DFT results

monoclinic As2BiSc4 [P2_1/m], Pb_Bi, substitution level 1/4 | r2SCAN | lattice constant a: 3.968 Å | lattice constant b: 12.93 Å | lattice constant c: 6.608 Å | mean distance from the doped site to its 6 nearest neighbours: 3.017 Å | change in volume per atom: -0.106 %